First-principles data

Crystal	Symmetry	System	Functional	Remark	Result
O3 W1	P2₁/c, monoclinic	point defect Pd(W)	DD-RSH-CAM	less sure for a partly filled d or f shell; a charge may not be stable	charge-state transition level (2−/1−) referenced to the VBM 2.24 eV; charge-state transition level (2−/1−) under the CBM 1.62 eV; charge-state transition level (3−/2−) referenced to the VBM 2.47 eV; charge-state transition level (3−/2−) under the CBM 1.39 eV
2H-MoSe₂	-	point defect Co(Mo)	DD-RSH-CAM	less sure for a partly filled d or f shell; this method missed its lab check	charge-state transition level (1−/0) referenced to the VBM 0.39 eV; charge-state transition level (1−/0) under the CBM 1.00 eV; charge-state transition level (2−/1−) referenced to the VBM 0.87 eV; charge-state transition level (2−/1−) under the CBM 0.52 eV
alpha-AlF₃	-	point defect Agᵢ	r2SCAN with HSE06 band edges	a lower state may be missing; the guest may have taken a host atom's site; less sure for a partly filled d or f shell; the host's gap may be too narrow	charge-state transition level (1−/1+) referenced to the VBM 8.91 eV; charge-state transition level (1−/1+) under the CBM 1.61 eV
4H-SiC	-	O(C)–Sc(Si) center, most stable configuration of each charge state	DD-r2SCAN	not checked against measurements	charge-state transition level (0/1+) referenced to the VBM 2.58 eV; pressure coefficient of the (+1/0) charge transition level with respect to the valence band edge 23 meV/GPa; linear pressure coefficient of E_CBM − ε(+1/0) -20 meV/GPa
trigonal YOF	-	point defect Ptᵢ	G₀W₀@r2SCAN + r2SCAN relaxation energies	a lower state may be missing; spin-orbit coupling matters here, and is left out; less sure for a partly filled d or f shell; an unsure finite-size correction; a charge may not be stable; the host's gap may be too narrow; not converged with the cell's size; not checked against measurements	charge-state transition level (2+/3+) referenced to the VBM 2.02 eV
A-La₂O₃	-	point defect Oᵢ, total magnetic moment 0 μB for q = +2 and 1 μB for q = +1, metastable configuration at q = +1	r²SCAN	one charge is never the lowest (negative U); this method missed its lab check	charge-state transition level (1+/2+) referenced to the VBM 0.08 eV; charge-state transition level (1+/2+) under the CBM 4.14 eV
monoclinic HfO2	P21/c	Nb on Hf's site, in its lowest form at each charge	r²SCAN	not checked against measurements	charge-state transition level (1−/0) referenced to the VBM 3.75 eV; pressure coefficient of the (0/-1) charge transition level with respect to the valence band edge 24 meV/GPa; linear pressure coefficient of E_CBM − ε(0/-1) -19 meV/GPa
ordered InAs₀.₂₅P₀.₇₅	P-43m, cubic	point defect Pdᵢ, ordered phase of the alloy	G₀W₀@r2SCAN + r2SCAN+rVV10 relaxation energies	a lower state may be missing; less sure for a partly filled d or f shell; not converged with the cell's size; not checked against measurements	charge-state transition level (0/1+) referenced to the VBM 0.19 eV
2H-MoS₂	P6₃/mmc, hexagonal	point defect Re(Mo), net spin moment: 0 μB for charge +1, 1 μB for charge 0	HSE06	probably too deep	charge-state transition level (0/1+) referenced to the VBM 0.97 eV; charge-state transition level (0/1+) under the CBM 0.37 eV
an extra Co atom in amorphous TiSi2O6	-	mean over cells' lowest sites	DD-PBE0 on r2SCAN geometries	not checked against measurements; a learned potential made the glass	charge-state transition level (2+/3+) referenced to the VBM 1.33 eV
alpha-Al2O3	R-3c	Cl on O's site next to a vacancy of Al, in its lowest form at each charge	HSE06	the spin is unsure; not checked against measurements	charge-state transition level (1−/0) referenced to the VBM 1.71 eV; pressure coefficient of the (0/-1) charge transition level with respect to the valence band edge 7 meV/GPa; linear pressure coefficient of E_CBM − ε(0/-1) 44 meV/GPa
Al1 N1	-	point defect Os(Al), net spin moment: 0 μB for charge +1, 1 μB for charge 0	HSE06	-	charge-state transition level (0/1+) referenced to the VBM 3.19 eV; charge-state transition level (0/1+) under the CBM 2.40 eV
isolated Sn atom dissolved interstitially in an amorphous Si-rich SiN:H dielectric (H atomic fraction 13%)	-	ground-state site in each structural model, averaged over models	r2SCAN+rVV10 on r2SCAN geometries	not checked against measurements; the glass is a bond-switching model	charge-state transition level (0/2+) referenced to the VBM 0.48 eV
Ge4SeS3	P-1	Bi on Se's site, an ordered alloy	r2SCAN+rVV10 with HSE06 band edges	spin-orbit coupling matters here, and is left out; this method missed its lab check	charge-state transition level (1−/0) referenced to the VBM 0.56 eV; charge-state transition level (1−/0) under the CBM 1.06 eV
C	Fd-3m, cubic	point defect Agᵢ	DD-RSH-CAM	a lower state may be missing; not converged with the cell's size; less sure for a partly filled d or f shell; this method missed its lab check	charge-state transition level (1−/0) referenced to the VBM 3.05 eV; charge-state transition level (1−/0) under the CBM 2.51 eV
Ga7AlAs8	F-43m	Mg on Al's site, an ordered alloy	r2SCAN with HSE06 band edges + a hydrogenic model with r2SCAN's band mass	spin-orbit coupling matters here, and is left out; this method missed its lab check	charge-state transition level (1−/0) referenced to the VBM 0.04 eV; charge-state transition level (1−/0) under the CBM 1.45 eV
alpha-quartz SiO₂	P3₂21, trigonal	Ga(Si)–Liᵢ center, most stable configuration of each charge state	HSE06	not checked against measurements	charge-state transition level (0/1+) referenced to the VBM 0.36 eV; pressure coefficient of the (+1/0) charge transition level with respect to the valence band edge 18 meV/GPa; linear pressure coefficient of E_CBM − ε(+1/0) 87 meV/GPa
YAG (Y₃Al₅O₁₂)	-	point defect Ag(Al), site 16a, first coordination shell 6 × O, average site–O distance 1.92 Å	HSE06	less sure for a partly filled d or f shell; the host's gap may be too narrow	charge-state transition level (2−/1−) referenced to the VBM 3.58 eV; charge-state transition level (2−/1−) under the CBM 2.71 eV
anatase (TiO₂)	-	point defect V(Ti), total magnetic moment 1 μB for q = -1 and 0 μB for q = -2, metastable configuration at q = -1	r²SCAN	one charge is never the lowest (negative U); this method missed its lab check	charge-state transition level (2−/1−) referenced to the VBM 1.07 eV; charge-state transition level (2−/1−) under the CBM 1.45 eV
bixbyite In₂O₃	-	point defect Ag(In), In site with O coordination number 6 and average bond distance 2.18 Å, supercell moment 0 μB for charge +2, 1 μB for charge +1	HISS	the host itself traps this carrier about as well; this method missed its lab check	charge-state transition level (1+/2+) referenced to the VBM 0.72 eV; charge-state transition level (1+/2+) under the CBM 2.83 eV
tetragonal PbTiO₃	P4mm, tetragonal	point defect Ir(Pb)	r2SCAN with HSE06 band edges	spin-orbit coupling matters here, and is left out; less sure for a partly filled d or f shell; the host's gap is unsure	charge-state transition level (2+/3+) referenced to the VBM 0.36 eV; charge-state transition level (2+/3+) under the CBM 2.69 eV; charge-state transition level (1+/2+) referenced to the VBM 0.67 eV; charge-state transition level (1+/2+) under the CBM 2.38 eV; charge-state transition level (0/1+) referenced to the VBM 1.00 eV; charge-state transition level (0/1+) under the CBM 2.06 eV
rhombohedral BaTiO₃	-	point defect Pd(Ti)	HSE06	less sure for a partly filled d or f shell; a lower state may be missing; the host's gap is unsure	charge-state transition level (3−/2−) referenced to the VBM 3.36 eV; charge-state transition level (3−/2−) under the CBM 0.80 eV
sinoite (Si₂N₂O)	-	point defect Cu(Si), net spin moment: 4 μB for charge +1, 3 μB for charge 0	DD-r2SCAN	-	charge-state transition level (0/1+) referenced to the VBM 1.44 eV; charge-state transition level (0/1+) under the CBM 6.60 eV
Al3 N4 Y1	Cm, monoclinic	point defect Li(Y), ordered phase of the alloy	DD-RSH-CAM	not converged with the cell's size	charge-state transition level (0/1+) referenced to the VBM 1.67 eV; charge-state transition level (0/1+) under the CBM 2.59 eV
HfZrO4	Pc	interstitial N, net spin 1 μB at charge +4 and 0 μB at charge +3, in a metastable form at charge +4	HSE06	one charge is never the lowest (negative U); the host itself traps this carrier about as well	charge-state transition level (3+/4+) referenced to the VBM 0.18 eV; charge-state transition level (3+/4+) under the CBM 5.44 eV
Bi1 Sb1 Te3	P2/m, monoclinic	point defect Ni(Bi), ordered phase of the alloy	r2SCAN+rVV10 with HSE06 band edges	an unsure finite-size correction; spin-orbit coupling matters here, and is left out; less sure for a partly filled d or f shell; a charge may not be stable; this method missed its lab check	charge-state transition level (3−/1−) referenced to the VBM 0.60 eV; charge-state transition level (3−/1−) under the CBM 0.01 eV
Si	-	Au(Si)–Oᵢ center, net spin moment: 0 μB for charge +1, 1 μB for charge 0	DD-r2SCAN	-	charge-state transition level (0/1+) referenced to the VBM 0.26 eV; charge-state transition level (0/1+) under the CBM 0.89 eV
beta-Ga₂O₃	-	point defect P(O), O site, CN = 3 (Ga), d_avg = 1.91 Å, M = 0 μB (q = +3), 1 μB (q = +2), metastable at q = +3	HSE06	it has rearranged away from the named sites; one charge is never the lowest (negative U)	charge-state transition level (2+/3+) referenced to the VBM 2.86 eV; charge-state transition level (2+/3+) under the CBM 1.35 eV
ordered AlSb₀.₅As₀.₅	P-4m2, tetragonal	point defect Wᵢ, ordered phase of the alloy	G₀W₀@r2SCAN + r2SCAN+rVV10 relaxation energies	a lower state may be missing; spin-orbit coupling matters here, and is left out; less sure for a partly filled d or f shell; not converged with the cell's size; not checked against measurements	charge-state transition level (0/1+) referenced to the VBM 1.03 eV
ordered GeSe₀.₇₅S₀.₂₅	P-1, triclinic	point defect Sn(S), ordered phase of the alloy	r2SCAN+rVV10 with HSE06 band edges	a lower state may be missing; a charge may not be stable	charge-state transition level (1−/0) referenced to the VBM 0.72 eV; charge-state transition level (1−/0) under the CBM 0.74 eV; charge-state transition level (2−/1−) referenced to the VBM 0.82 eV; charge-state transition level (2−/1−) under the CBM 0.64 eV
monoclinic As₂Se₃	-	point defect I(Se), 4e Wyckoff site, 2 As neighbours, mean distance 2.43 Å	r2SCAN+rVV10 with HSE06 band edges	this method missed its lab check	charge-state transition level (0/1+) referenced to the VBM 1.08 eV; charge-state transition level (0/1+) under the CBM 0.92 eV
HfSiO4	I41/amd	vanadium (V, which isn't a vacancy) on Hf's site, net spin 2 μB at charge -1 and 3 μB at charge -2	DD-r2SCAN	-	charge-state transition level (2−/1−) referenced to the VBM 5.68 eV; charge-state transition level (2−/1−) under the CBM 2.90 eV